Simulation summary

According to r²SCAN+U, RbPu<sub>2</sub>F<sub>7</sub> [Cmmm, #65] has a rubidium 4p occupation number per atom of 6.0, an occupied Rb 4p band centre relative to the VBM of -11.17 eV, a plutonium 6d occupation number per atom of 0.9, an occupied Pu 6d band centre relative to the VBM of -5.88 eV, a plutonium 5f occupation number per atom of 5.2 and an occupied Pu 5f band centre relative to the VBM of -0.37 eV. At the r²SCAN level, TiNiZn [P-62m, #189] shows an average Ti Bader charge of 1.36 e, an average Ni Bader charge of -1.04 e and an average Zn Bader charge of -0.33 e. At the r²SCAN+U level, Cu<sub>3</sub>Ga<sub>2</sub>(SeO<sub>3</sub>)<sub>6</sub> [P2<sub>1</sub>/c, #14] shows a gallium electric field gradient (V<sub>zz</sub>) of 3.24 ×10²¹ V/m², an asymmetry parameter of the electric field gradient at Ga of 0.19, a magnitude of C<sub>Q</sub>(Ga) of 13.4 MHz and a highest Ga NQR frequency of 6.73 MHz. According to r²SCAN+rVV10, Cs<sub>6</sub>At<sub>2</sub>Br<sub>3</sub> [C2/m, #12] has an astatine electric field gradient (V<sub>zz</sub>) of 3.35 ×10²¹ V/m² and an asymmetry parameter of the electric field gradient at At of 0.04.